crystal; symmetry; system; method; computed VBM–CBM gap [eV]; experiment
BeZn3Te4; Cm; Cm order with 42% unlike pairs; HSE06@PBE; 2.4; -
PtNiGe; Pm; -1% uniaxial strain along [001]; PBEsol; 0.0; -
AlB3P4; Amm2; -; HSE06; 1.1; -
6H-zinc monoselenide; -; +3% uniaxial strain along [1-100], other dimensions held; HSE06+D3(BJ); 2.4; ZnSe (F-43m): band gap 2.7 eV (p-type)